Ge at the Σ3 (111)[1-10] symmetric tilt grain boundary in bcc Mo, one solute atom per 0.69 nm² by r2SCAN (remark: not checked against measurements) -> FS segregation energy with the solute staying at the site exposed by cleavage, substitutional site in bulk Mo as zero (negative = bound) -1.00 eV